DFT results

crystal & space group & functional & total magnetic moment per atom [μB/atom] \\
\hline
MoV2C3 & P63/mmc & r²SCAN & 0.0 \\
HfInAuF6 & P21/c & r²SCAN & 0.0 \\
Gd4O5 & Pbca & r²SCAN & 0.0 \\
Ca2GaC2N5 & Cm & r²SCAN & 0.0 \\
NiBe4O5 & Pmn21 & r²SCAN & 0.0 \\
hexagonal gallium monotelluride & P63/mmc & r2SCAN+rVV10 & 0.0 \\
AgGeIO6 & P312 & r2SCAN+rVV10 & 0.0 \\
ScMgN & P3m1 & r²SCAN & 0.0 \\